Calculated properties

Mg₇Zn (space group P6̄m2), +0.5% [11̄00] uniaxial strain
functional: SevenNet-0 (machine-learned potential)
ΔE vs. the undeformed cell: 0.039 meV atom⁻¹
uniaxial stress (tension positive): 0.117 GPa